Computed values

Formula & Symmetry & Theory & Remark & net magnetic moment μ [Bohr magnetons per atom] \\
\hline
Ti2Hg2N & P-3m1 & r2SCAN & - & 0.00 \\
Ti10Hg7N6 & R3m & r2SCAN & - & 0.00 \\
bismuth zinc sulfide (Bi$_2$Zn$_3$S$_6$) & I$\bar{4}$3m & r2SCAN+rVV10 & - & 0.00 \\
niobium vanadium carbide (NbVC$_2$) & P6$_3$/mmc & r2SCAN & - & 0.00 \\
chalcopyrite BeSiAs2 & I-42d & HSE06 & - & 0.00 \\
Ti4Tl2C3 & P-3m1 & r2SCAN & - & 0.00 \\
Ti5TaC2N4 & Cmmm & r2SCAN & - & 0.00 \\
rock-salt PbSe & Fm-3m & vdW-DF3-opt2 & - & 0.00 \\
Ta(SeO$_3$)F$_3$ & P3 & vdW-DF-cx & - & 0.00 \\
Sc$_4$TeS$_5$ & C2 & r2SCAN & - & 0.00 \\
GeSi$_2$N$_4$ & R$\bar{3}$ & r2SCAN & - & 0.00 \\
Li$_2$BaSrGa$_2$N$_4$ & P2$_1$/c & r2SCAN+rVV10 & - & 0.00 \\
Y2GaTe & Cmcm & r2SCAN+rVV10 & - & 0.04 \\
barium palladium sulfide (BaPdS$_2$) & I4$_1$/amd & r2SCAN+rVV10 & - & 0.00 \\
cesium palladium gold iodide (Cs$_2$PdAuI$_5$) & P4/mmm & r2SCAN & - & 0.00 \\
Na$_2$Si$_7$As$_6$ & C2/m & r2SCAN+rVV10 & - & 0.00 \\
CuAu-ordered InGaP$_2$ & - & r2SCAN+rVV10 & - & 0.00 \\
barium tin oxide (BaSn$_2$O$_5$) & C2/c & HSE06 & - & 0.00 \\
aluminum chromium sulfide (AlCrS$_3$) & P3m1 & r2SCAN+rVV10 & the magnetic order is undecided & 0.60 \\
zinc aluminum tin arsenide (ZnAl$_2$SnAs$_4$) & I$\bar{4}$ & r2SCAN & - & 0.00 \\
P$_4$S$_{10}$ & P$\bar{1}$ & r2SCAN+D4 & - & 0.00 \\
zirconium titanium carbide (ZrTiC) & F$\bar{4}$3m & r2SCAN & - & 0.00 \\
AlSi2C2N & P63mc & r2SCAN & - & 0.00 \\
NiPd3Si4 & Pm & r2SCAN & - & 0.00 \\
Hf$_5$RhGa$_2$ intermetallic & I4/mcm & r2SCAN & the magnetic order is undecided & 0.10 \\
molybdenum arsenide (Mo$_5$As$_4$) & I4/m & r2SCAN & - & 0.00 \\
calcium ytterbium sulfide (CaYbS$_2$) & R$\bar{3}$m & r2SCAN & - & 0.00 \\
TlGd4Al3Ta2O16 & Pc & r2SCAN+rVV10 & the magnetic order is undecided & 0.27 \\
K2AcF5 & Cmcm & r2SCAN & - & 0.00 \\
zirconium indium carbide (Zr$_9$In$_4$C$_6$) & R$\bar{3}$m & r2SCAN & - & 0.00 \\
Cu3Nb7O19 & R-3c & r2SCAN+U & - & 0.00 \\
niobium molybdenum technetium sulfide (Nb$_3$Mo$_{18}$Tc$_4$S$_{47}$) & Cm & r2SCAN+rVV10 & the magnetic order is undecided & 0.04 \\